DFT results

r²SCAN gives monoclinic NbIrSi in No. 11 a Drude plasma frequency of 1.90 eV, an rms Fermi velocity ⟨v_F²⟩^(1/2) of 2.22 ×10⁵ m/s, a product of resistivity and mean free path of 33.3 ×10⁻¹⁶ Ω m², an ωp,min of 1.29 eV, a maximum Drude plasma frequency of 2.66 eV and a ρλ product along the best axis of 18.5 ×10⁻¹⁶ Ω m². HSE predicts that cubic AgRuF6 in No. 216 has a calculated minimum direct band gap of 3.13 eV.